Simulation summary

- trigonal SnV2Br6 in P312, no. 149: r2SCAN+rVV10 magnetization M 0.00 μ_B/atom